1. Pd2CoTe4 [C2/m]: r2SCAN main component Vzz of the EFG tensor at Co -4.05 ×10²¹ V/m², electric field gradient asymmetry η at the cobalt nucleus 0.31, unsigned quadrupole coupling constant (QCC) of Co 41.1 MHz, highest nuclear quadrupole resonance frequency of cobalt 8.73 MHz, main component Vzz of the EFG tensor at Pd 0.60 ×10²¹ V/m², electric field gradient asymmetry η at the palladium nucleus 0.89
2. Rb2PoSe4 [C2/m]: r²SCAN+rVV10 main component Vzz of the EFG tensor at Rb -2.26 ×10²¹ V/m², electric field gradient asymmetry η at the rubidium nucleus 0.70, unsigned quadrupole coupling constant (QCC) of Rb 7.29 MHz, highest nuclear quadrupole resonance frequency of rubidium 3.93 MHz, main component Vzz of the EFG tensor at Po -240 ×10²¹ V/m², electric field gradient asymmetry η at the polonium nucleus 0.04
3. InPd8Ge2 [C2/m]: r2SCAN main component Vzz of the EFG tensor at In 6.12 ×10²¹ V/m², electric field gradient asymmetry η at the indium nucleus 0.51, unsigned quadrupole coupling constant (QCC) of In 114 MHz, highest nuclear quadrupole resonance frequency of indium 18.6 MHz, main component Vzz of the EFG tensor at Ge 5.98 ×10²¹ V/m², electric field gradient asymmetry η at the germanium nucleus 0.25
4. InCuBr4 [P-42c]: r²SCAN+rVV10 main component Vzz of the EFG tensor at Cu -0.68 ×10²¹ V/m², electric field gradient asymmetry η at the copper nucleus 0.00, unsigned quadrupole coupling constant (QCC) of Cu 3.59 MHz, highest nuclear quadrupole resonance frequency of copper 1.80 MHz, main component Vzz of the EFG tensor at In -0.24 ×10²¹ V/m², electric field gradient asymmetry η at the indium nucleus 0.61
5. HfCu2Ca2S5 [C2/m]: r2SCAN main component Vzz of the EFG tensor at Ca 2.47 ×10²¹ V/m², electric field gradient asymmetry η at the calcium nucleus 0.21, unsigned quadrupole coupling constant (QCC) of Ca 2.43 MHz, highest nuclear quadrupole resonance frequency of calcium 0.519 MHz, main component Vzz of the EFG tensor at Cu 2.18 ×10²¹ V/m², electric field gradient asymmetry η at the copper nucleus 0.41
6. PdKPS4 [I4/mcm]: r²SCAN+rVV10 main component Vzz of the EFG tensor at K 1.22 ×10²¹ V/m², electric field gradient asymmetry η at the potassium nucleus 0.00, unsigned quadrupole coupling constant (QCC) of K 1.78 MHz, highest nuclear quadrupole resonance frequency of potassium 0.890 MHz, main component Vzz of the EFG tensor at P -1.46 ×10²¹ V/m², electric field gradient asymmetry η at the phosphorus nucleus 0.00
7. In2Nb3TiC2 [P3m1]: r2SCAN main component Vzz of the EFG tensor at Ti 2.16 ×10²¹ V/m², electric field gradient asymmetry η at the titanium nucleus 0.00, unsigned quadrupole coupling constant (QCC) of Ti 12.9 MHz, highest nuclear quadrupole resonance frequency of titanium 2.77 MHz
8. silver potassium carbonate [Pcca]: r2SCAN main component Vzz of the EFG tensor at C 2.77 ×10²¹ V/m², electric field gradient asymmetry η at the carbon nucleus 0.31
9. Ni3Ca2Ge [P6_3/mmc]: r2SCAN main component Vzz of the EFG tensor at Ca 0.06 ×10²¹ V/m², electric field gradient asymmetry η at the calcium nucleus 0.00, unsigned quadrupole coupling constant (QCC) of Ca 0.054 MHz, highest nuclear quadrupole resonance frequency of calcium 0.012 MHz, main component Vzz of the EFG tensor at Ni -2.52 ×10²¹ V/m², electric field gradient asymmetry η at the nickel nucleus 0.12
10. Fr4KLiGa2F12 [R-3m]: r2SCAN main component Vzz of the EFG tensor at K 0.178 ×10²¹ V/m², electric field gradient asymmetry η at the potassium nucleus 0.00, unsigned quadrupole coupling constant (QCC) of K 0.260 MHz, highest nuclear quadrupole resonance frequency of potassium 0.130 MHz, main component Vzz of the EFG tensor at Li 0.071 ×10²¹ V/m², electric field gradient asymmetry η at the lithium nucleus 0.00
11. Ir2Zr6N [P2_1/c]: r2SCAN main component Vzz of the EFG tensor at N 0.70 ×10²¹ V/m², electric field gradient asymmetry η at the nitrogen nucleus 0.96, unsigned quadrupole coupling constant (QCC) of N 0.346 MHz, highest nuclear quadrupole resonance frequency of nitrogen 0.343 MHz
12. Ni7MgB3 [I4_1/amd]: r2SCAN main component Vzz of the EFG tensor at Mg -0.85 ×10²¹ V/m², electric field gradient asymmetry η at the magnesium nucleus 0.76, unsigned quadrupole coupling constant (QCC) of Mg 4.10 MHz, highest nuclear quadrupole resonance frequency of magnesium 1.13 MHz
13. SnNi5La [P6_3/mmc]: r2SCAN main component Vzz of the EFG tensor at Sn -10.8 ×10²¹ V/m², electric field gradient asymmetry η at the tin nucleus 0.00
14. MgZr2Ir2 [P4/mbm]: r2SCAN main component Vzz of the EFG tensor at Mg 2.60 ×10²¹ V/m², electric field gradient asymmetry η at the magnesium nucleus 0.00, unsigned quadrupole coupling constant (QCC) of Mg 12.5 MHz, highest nuclear quadrupole resonance frequency of magnesium 3.75 MHz, main component Vzz of the EFG tensor at Zr 7.22 ×10²¹ V/m², electric field gradient asymmetry η at the zirconium nucleus 0.51
15. Al2PdHf2 [P4/mbm]: r2SCAN main component Vzz of the EFG tensor at Hf -17.3 ×10²¹ V/m², electric field gradient asymmetry η at the hafnium nucleus 0.09, unsigned quadrupole coupling constant (QCC) of Hf 1413 MHz, highest nuclear quadrupole resonance frequency of hafnium 303 MHz, main component Vzz of the EFG tensor at Pd -5.07 ×10²¹ V/m², electric field gradient asymmetry η at the palladium nucleus 0.00
16. BaCdV2O7 [Pnma]: r2SCAN main component Vzz of the EFG tensor at Ba -8.94 ×10²¹ V/m², electric field gradient asymmetry η at the barium nucleus 0.96, unsigned quadrupole coupling constant (QCC) of Ba 51.0 MHz, highest nuclear quadrupole resonance frequency of barium 29.1 MHz, main component Vzz of the EFG tensor at Cd 12.6 ×10²¹ V/m², electric field gradient asymmetry η at the cadmium nucleus 0.23